Task: estimate the HSE result for NpP in No. 221.
Answer: net magnetic moment μ 1.93 μB/atom

Task: estimate the r2SCAN+D3(BJ)-ATM result for Ti4CuAg5 in Amm2.
Answer: net magnetic moment μ 0.41 μB/atom

Task: estimate the r²SCAN result for CrMnO$_{2}$F$_{2}$ in No. 65.
Answer: net magnetic moment μ 1.17 μB/atom

Task: estimate the r²SCAN result for LiAgMn$_{2}$TiSe$_{6}$ in No. 149.
Answer: net magnetic moment μ 0.73 μB/atom

Task: estimate the HSE result for the (100) surface of NiAsO4 in I41md (9.3 Å film).
Answer: net magnetic moment μ 0.17 μB/atom

Q: What does r2SCAN+rVV10 give for the (100) surface of Ni7Al in I4/mmm (3.5 Å film)?
A: The net magnetic moment μ is 0.55 μB/atom.

Task: estimate the r²SCAN result for a (110) film of CrIr4 (about 8 Å thick ({210} on the underlying cubic axes), with Co for the outermost Ir).
Answer: net magnetic moment μ 0.90 μB/atom

Q: What does DFT-LDA give for a sheet of CrSCl in P3m1 (1 layer)?
A: The net magnetic moment μ is 1.00 μB/atom.

Q: What does r²SCAN give for the (11-20) surface of CsReF6 in R-3 (8.0 Å film)?
A: The net magnetic moment μ is 0.25 μB/atom.

Task: estimate the r²SCAN result for the (100) surface of WCo2Pt in I-4m2 (3.7 Å film).
Answer: net magnetic moment μ 0.94 μB/atom

Q: What does AM05 give for BaRuO$_{4}$ in No. 88 (remark: not the ground state)?
A: The net magnetic moment μ is 0.33 μB/atom.

Q: What does HSE12 give for Fe$_{2}$Pt$_{2}$PdNi in No. 8?
A: The net magnetic moment μ is 1.53 μB/atom.